First-principles data

Ba6Re2ON6 (space group R-3) by r2SCAN -> one-dimensional rms displacement of Ba atoms at 0 K 0.040 Å, one-dimensional rms displacement of Re atoms at 0 K 0.032 Å, one-dimensional rms displacement of O atoms at 0 K 0.069 Å, one-dimensional rms displacement of N atoms at 0 K 0.071 Å